Simulation summary

Task: estimate the PW91 result for MgZnO2 in R-3m (remark: doubtful: it includes the strain energy of another functional's geometry).
Answer: energy per atom referenced to the Pmn21 structure 17.81 meV atom⁻¹